{"compound": "α-cristobalite SiO2(101) with 4.9 single silanols per nm²", "system": "C atom (in C2H5OSb; bonded to 3 H and C) of the adsorbed product of the step O-Sb(OEt)2* + H → O-Sb(OEt)* + EtOH (earlier: Sb(OEt)3 binds at O-H and loses OEt as EtOH), coverage 0.61 per nm²", "method": "PBEsol ΔSCF on r2SCAN+rVV10 geometries", "remark": "not checked against measurements; the product may have lower forms; less sure, as electrons probably drifted into a level that the hole pulls down", "core-level C 1s binding-energy shift (relative to C bonded to 3 H and C in gaseous Sb(OEt)3) [eV]": -0.45}
{"compound": "bare NiAl(110)", "system": "C atom (bonded to H and 2 C; one of 3 alike) of intact adsorbed pyridine, coverage 1.08 per nm²", "method": "PBEsol ΔSCF on r2SCAN+rVV10 geometries", "remark": "not checked against measurements; a charge-transfer final state, so the main line may lie higher", "core-level C 1s binding-energy shift (relative to C bonded to H and 2 C in gaseous pyridine, a mean over 3 such atoms, after adding the adsorbate-free surface's work function) [eV]": -0.99}
{"compound": "ZnO(0001) (wurtzite, hydroxylated, 5.6 bridging OH/nm²)", "system": "C atom (in C4H10Ga; bonded to 3 H and C; one of 2 alike) of reacted GaEt3 (split into C4H10Ga (on O) and C2H5 (on Zn)), at a coverage of 0.92/nm²", "method": "r2SCAN ΔSCF on r2SCAN+rVV10 geometries", "remark": "not checked against measurements; the slab has an unscreened polarization field; other products may be lower", "C 1s binding energy shift relative to C bonded to 3 H and C in gas-phase GaEt3 [eV]": -2.38, "initial-state part of the C 1s shift (relative to C bonded to 3 H and C in gaseous GaEt3) [eV]": -1.52, "final-state (screening) component of the C 1s core-level shift relative to C bonded to 3 H and one C neighbour in gaseous triethylgallium [eV]": -0.86}
{"compound": "SiO2 on the polar faces of 4H-SiC", "system": "C atom (bonded to 4 Si at 1.87 to 2.01 Å; 2.9 Å from the defect's centre; 1.5 Å into the 4H-SiC from the interface at the Si face (0001) of 4H-SiC) at a C vacancy (charge 0; 3.8 Å into the 4H-SiC from the interface at the Si face (0001) of 4H-SiC) in a stack", "method": "HSE06 ΔSCF", "remark": "atoms' shifts narrowly missed their lab check; one small model of the interface", "shift in the carbon 1s core-electron binding energy from its mean inside the pristine 4H-SiC [eV]": 0.38}
{"compound": "amorphous Ta2O5 surface at a coverage of 4.7 OH per nm²", "system": "C atom (in C6H17HfN2O; bonded to 3 H and N; one of 2 alike) of the adsorbed product of the step O-Hf(NEtMe)3* + H2O → O-Hf(NEtMe)2(OH)* + HNEtMe (earlier: Hf(NEtMe)4 binds at O-H and loses NEtMe as HNEtMe), at a coverage of 0.79/nm²", "method": "r2SCAN ΔSCF on r2SCAN+rVV10 geometries", "remark": "not checked against measurements; one small patch, and a learned potential made the glass; the surface is metastable, as it has a lower form; the product may have lower forms", "core-level shift of C 1s, referenced to C bonded to 3 H and N in isolated Hf(NEtMe)4, mean of 4 such atoms [eV]": -0.74, "initial-state component of the C 1s core-level shift (CLS) with respect to C bonded to 3 H and N in the free Hf(NEtMe)4 molecule, averaged over the 4 such atoms [eV]": -0.06, "ΔEFS(C 1s) vs. ⟨C(3 H, N)⟩ over 4 atoms in Hf(NEtMe)4(g) [eV]": -0.68}
{"compound": "GaN(10-10), with one NH2 on each top Ga and one H on each top N", "system": "C atom (in CO; bonded to O, and to N and Ga of the surface) of reacted CO (turned into CH2NO (with NH2 from the slab, on Ga)), coverage 1.01 per nm²", "method": "r2SCAN ΔSCF on r2SCAN+rVV10 geometries", "remark": "not checked against measurements; other products may be lower; less sure, as electrons probably drifted into a level that the hole pulls down", "C 1s BE shift (reference: C attached to O in CO vapor) [eV]": -5.32, "final-state contribution to the C 1s core-level shift relative to C bonded to O in gas-phase CO [eV]": -4.34}
{"compound": "Si(110), with one H on each top Si atom", "system": "C atom (in C5H9O2; bonded to 3 H and C; one of 2 alike) of reacted acetylacetone (enol) (turned into C5H9O2 (with H from the slab, on Si)), coverage 0.80 per nm²", "method": "PBEsol ΔSCF on r2SCAN+rVV10 geometries", "remark": "not checked against measurements; other products may be lower", "core-level shift of C 1s with respect to the C bonded to 3 H and C in gaseous acetylacetone, averaged over 2 such atoms [eV]": -1.55}
{"compound": "bare (1-102) surface of α-Al2O3", "system": "C atom (bonded to O and 2 C; one of 2 alike) of intact adsorbed acetylacetone (enol), at a coverage of 0.82/nm²", "method": "PBEsol ΔSCF on r2SCAN+rVV10 geometries", "remark": "not checked against measurements; at best metastable, as a reacted form is lower; less sure, as electrons probably drifted into a level that the hole pulls down", "C 1s XPS chemical shift vs. C bonded to O and 2 C in gaseous acetylacetone, C–O 1.25 Å, C–C 1.43–1.50 Å [eV]": 0.23}
{"compound": "bare (101) surface of anatase TiO2", "system": "C atom (bonded to 3 H and C; one of 2 alike) of intact adsorbed acetylacetone (enol), at a coverage of 0.86/nm²", "method": "PBEsol ΔSCF on r2SCAN+rVV10 geometries", "remark": "not checked against measurements", "core-level shift of C 1s with respect to the C bonded to 3 H and C in gaseous acetylacetone, averaged over 2 such atoms [eV]": -0.31}
{"compound": "amorphous HfO2 surface at a coverage of 6.7 OH per nm²", "system": "C atom (bonded to 3 H and B; one of 3 alike) of intact adsorbed BMe3, at a coverage of 0.84/nm²", "method": "HSE06 ΔSCF on r2SCAN+rVV10 geometries", "remark": "not checked against measurements; one small patch, and a learned potential made the glass", "core-level C 1s binding-energy shift (relative to C bonded to 3 H and B in gaseous BMe3) [eV]": -2.43}
{"compound": "pristine Al(111)", "system": "C atom (in C2H6N; bonded to 3 H and N; one of 2 alike) of reacted Sn(NMe2)4 (split into C6H18N3Sn (on Al) and C2H6N (on Al)), at a coverage of 0.91/nm²", "method": "PBEsol ΔSCF on r2SCAN+rVV10 geometries", "remark": "not checked against measurements; other products may be lower", "work-function-corrected C 1s binding energy shift (adsorbate-free surface Φ added) from C bonded to 3 H and N in tetrakis(dimethylamido)tin(IV) vapour [eV]": -1.42}
{"compound": "Ru(0001) surface with a 1/4 ML p(2×2) oxygen adlayer in hcp hollow sites", "system": "C atom (bonded to 3 H and C; one of 6 alike) of intact adsorbed 2,2,6,6-tetramethyl-3,5-heptanedione (enol), at a coverage of 0.57/nm²", "method": "RPBE ΔSCF on r2SCAN+rVV10 geometries", "remark": "not checked against measurements", "core-level C 1s binding-energy shift (relative to C bonded to 3 H and C in gaseous Hthd, a mean over 6 such atoms, after adding the adsorbate-free surface's work function) [eV]": -0.41}
{"compound": "bare Cu(111)", "system": "C atom (in CO; bonded to O, and to 3 Cu of the surface; one of 2 alike) of the adsorbed product of the step Co(C5H5)(CO)* → Co(C5H5)* + CO* (earlier: CoCp(CO)2 dissociates at its bond to CO), coverage 1.14 per nm²", "method": "r2SCAN ΔSCF on r2SCAN+rVV10 geometries", "remark": "not checked against measurements; may be in another magnetic state; the product may have lower forms", "C 1s binding energy shift vs. C bound to O and Co in gaseous CpCo(CO)2 (adsorbate-free surface's work function added) [eV]": -2.35, "initial-state part of the C 1s shift (relative to C bonded to O and Co in gaseous CoCp(CO)2, after adding the adsorbate-free surface's work function) [eV]": 1.08, "final-state (screening) part of the C 1s shift (relative to C bonded to O and Co in gaseous CoCp(CO)2, after adding the adsorbate-free surface's work function) [eV]": -3.43}
{"compound": "hydroxylated (001) surface of monoclinic ZrO2 with 7.5 bridging OH groups per nm²", "system": "C atom (in C6H16HfN2; bonded to 3 H and N; one of 2 alike) of the adsorbed product of the step O-H* + O-Hf(NEtMe)3* → (O)2Hf(NEtMe)2* + HNEtMe (earlier: Hf(NEtMe)4 binds at O-H and loses NEtMe as HNEtMe), at a coverage of 0.93/nm²", "method": "PBEsol ΔSCF on r2SCAN+rVV10 geometries", "remark": "not checked against measurements; the product may have lower forms", "core-level shift of C 1s, referenced to C bonded to 3 H and N in isolated Hf(NEtMe)4, mean of 4 such atoms [eV]": -0.13}
{"compound": "amorphous InGaZnO4 with 6.9 OH per nm²", "system": "C atom (bonded to 2 H, C and In) of intact adsorbed (3-dimethylaminopropyl)dimethylindium, coverage 0.86 per nm²", "method": "HSE06 ΔSCF on r2SCAN+rVV10 geometries", "remark": "not checked against measurements; one small patch, and a learned potential made the glass; the surface is metastable, as it has a lower form; partly dissociated, with a bond stretched by over 18%; a bond of the surface opens", "core-level C 1s binding-energy shift (relative to C bonded to 2 H, C and In in gaseous InMe2(dmp)) [eV]": -0.49}
{"compound": "clean (110)-oriented GaAs surface", "system": "C atom (bonded to O, and to Ga of the surface) of intact adsorbed CO, at a coverage of 0.74/nm²", "method": "HSE06 ΔSCF on r2SCAN+rVV10 geometries", "remark": "not checked against measurements; less sure, as electrons probably drifted into a level that the hole pulls down", "C 1s BE shift (reference: C attached to O in CO vapor) [eV]": -3.66}
{"compound": "pristine Rh(111)", "system": "C atom (in C8H13Pt; bonded to 3 C and Pt) of the adsorbed product of the step Pt(MeCp)Me3 → Pt(MeCp)Me2* + Me*, at a coverage of 1.01/nm²", "method": "r2SCAN ΔSCF on r2SCAN+rVV10 geometries", "remark": "not checked against measurements; the product may have lower forms; a charge-transfer final state, so the main line may lie higher", "core-level C 1s binding-energy shift (relative to C bonded to 3 C and Pt in gaseous Pt(MeCp)Me3, after adding the adsorbate-free surface's work function) [eV]": -1.36, "final-state (screening) part of the C 1s shift (relative to C bonded to 3 C and Pt in gaseous Pt(MeCp)Me3, after adding the adsorbate-free surface's work function) [eV]": -2.70}
{"compound": "clean (010) surface of β-Ga2O3", "system": "C atom (in C6H16NSi; bonded to 3 H and C; one of 4 alike) of reacted SiH3(NiPr2) (split into C6H16NSi (on Ga and O) and H (on Ga)), at a coverage of 0.73/nm²", "method": "HSE06 ΔSCF on r2SCAN+rVV10 geometries", "remark": "not checked against measurements; the surface is metastable, as it has a lower form; other products may be lower", "C 1s XPS chemical shift referenced to the C atom bonded to C and 3 H in the free SiH3(NiPr2) molecule [eV]": 0.49}
{"compound": "(0001)-oriented β-Si3N4 with surface concentrations of 6.0 × 10¹⁴ NH2/cm² and 6.0 × 10¹⁴ NH/cm²", "system": "C atom (in a molecule with no bond to the surface; bonded to 3 H and C; one of 6 alike) of intact adsorbed 2,2,6,6-tetramethyl-3,5-heptanedione (enol), at a coverage of 0.67/nm²", "method": "HSE06 ΔSCF on r2SCAN+rVV10 geometries", "remark": "not checked against measurements", "core-level C 1s binding-energy shift (relative to C bonded to 3 H and C in gaseous Hthd, a mean over 6 such atoms) [eV]": -1.15}
{"compound": "AlN(10-10) slab with each top Al terminated by a single NH2 and each top N by a single H", "system": "C atom (in C9H17N2Zr; bonded to H, 2 C and Zr; one of 5 alike) of the adsorbed product of the step N-H* + ZrCp(NMe2)3 → N-Zr(C5H5)(NMe2)2* + HNMe2, at a coverage of 1.08/nm²", "method": "PBEsol ΔSCF on r2SCAN+rVV10 geometries", "remark": "not checked against measurements; the product may have lower forms", "core-level C 1s binding-energy shift relative to C bonded to H, 2 C and Zr in gaseous ZrCp(NMe2)3 [eV]": -1.40}
{"compound": "clean (010) face of orthorhombic NiSi (Pnma, shortest axis b)", "system": "C atom (bonded to 3 H and Al) of intact adsorbed AlMe2(OiPr), at a coverage of 0.44/nm²", "method": "PBEsol ΔSCF on r2SCAN+rVV10 geometries", "remark": "not checked against measurements; the thin slab distorts; the surface is metastable, as it has a lower form; at best metastable, as a reacted form is lower", "core-level C 1s binding-energy shift (relative to C bonded to 3 H and Al in gaseous AlMe2(OiPr), 1.95 Å from its heavy neighbour, after adding the adsorbate-free surface's work function) [eV]": -1.47}
{"compound": "(111) facet of In2O3 in the bixbyite structure, hydroxylated to 3.4 bridging OH per nm²", "system": "C atom (in C12H33HfN4; bonded to 2 H, N and C; C-N 1.46 Å, C-C 1.52 Å; one of 2 alike) of reacted Hf(NEtMe)4 (turned into C12H33HfN4 (with H from the slab, on O)), at a coverage of 0.56/nm²", "method": "r2SCAN ΔSCF on r2SCAN+rVV10 geometries", "remark": "not checked against measurements; other products may be lower", "carbon 1s core-electron binding energy shift (ΔCEBE) from C bonded to 2 H, N and C in gaseous tetrakis(ethylmethylamino)hafnium [eV]": -0.86, "initial-state part of the C 1s binding-energy shift relative to C bonded to 2 H, N and C in gaseous Hf(NEtMe)4 [eV]": 0.11, "final-state part of the C 1s CLS vs. C bonded to 2 H, N and C in gas-phase TEMAH [eV]": -0.97}
{"compound": "monoclinic HfO2(001) sandwiched between Ti3AlC(001) electrodes", "system": "C atom (bonded to 1 Si at 1.99 Å and 5 Ti at 2.01 to 2.10 Å; bonded to the added Si; 2.0 Å into the electrode from the electrode's outer plane) at Si on Ti's site (in the electrode's outer plane) in a stack", "method": "r2SCAN ΔSCF", "remark": "atoms' shifts narrowly missed their lab check; one small model of the interface; atoms move off their sites; the stack's own moments are left out", "C 1s binding energy shift with respect to the same atom without the defect [eV]": 0.35}